Computed values

1. initially bare W(110), after adding 14.2 F per nm², one impact of a neutral 25 eV Ar atom, incident along the normal, on a line that passes 1.68 Å from F 1.6 Å above the top and 1.37 Å from F 1.3 Å above the top, slab at 0 K: r2SCAN molecular dynamics (remark: one trajectory, not a mean) Ar projectile depth at deepest penetration (from the topmost host atom, positive downward) -0.92 Å, minimum over time of the distance from the projectile to the nearest F atom 1.78 Å, minimum over time of the distance from the projectile to the nearest W atom 1.98 Å, highest single-atom tungsten recoil energy in the target 2.17 eV, highest single-atom fluorine recoil energy in the target 5.22 eV
2. Mo(110)-(2×1)-O, 0.5 ML O in threefold hollow sites, one impact of a neutral 50 eV Ar atom, incident along the normal, on a line that passes 0.97 Å from Mo 0.1 Å below the top and 1.70 Å from Mo at the top, slab at 0 K: r2SCAN molecular dynamics (remark: one trajectory, not a mean) Ar projectile depth at deepest penetration (from the topmost host atom, positive downward) -0.36 Å, minimum over time of the distance from the projectile to the nearest Mo atom 1.48 Å, minimum over time of the distance from the projectile to the nearest O atom 2.35 Å, highest single-atom molybdenum recoil energy in the target 14.72 eV, highest single-atom oxygen recoil energy in the target 2.66 eV
3. Si(111):H (one H per top Si atom) after exchange of 5.2 H per nm² for Cl, one impact of a neutral 25 eV Ar atom, incident along the normal, on a line that passes 1.16 Å from Cl 2.0 Å above the top and 1.16 Å from Si 0.1 Å below the top, slab at 0 K: r2SCAN molecular dynamics (remark: one trajectory, not a mean) Ar projectile depth at deepest penetration (from the topmost host atom, positive downward) -0.92 Å, minimum over time of the distance from the projectile to the nearest Cl atom 1.80 Å, minimum over time of the distance from the projectile to the nearest H atom 2.29 Å, minimum over time of the distance from the projectile to the nearest Si atom 2.07 Å, highest single-atom silicon recoil energy in the target 2.00 eV, highest single-atom chlorine recoil energy in the target 8.05 eV
4. bare TiN(100), one impact of a neutral 50 eV Ar atom, incident at 75° from the normal, on a line that passes 1.24 Å from N at the top and 1.97 Å from Ti 0.2 Å below the top, slab at 0 K: r2SCAN molecular dynamics (remark: one trajectory, not a mean) Ar projectile depth at deepest penetration (from the topmost host atom, positive downward) -1.74 Å, minimum over time of the distance from the projectile to the nearest N atom 1.91 Å, minimum over time of the distance from the projectile to the nearest Ti atom 2.35 Å, highest single-atom titanium recoil energy in the target 0.80 eV, highest single-atom nitrogen recoil energy in the target 2.16 eV